{"formula": "Na₂Hf₃ZrN₆", "sg": "#8", "xc": "HSE", "remark": "doubtful: it includes the strain energy of another functional's geometry", "ΔE_mix vs. P-3m1 NaHf₂N₃ and P-3m1 NaZr₂N₃ [meV/atom]": 0.219}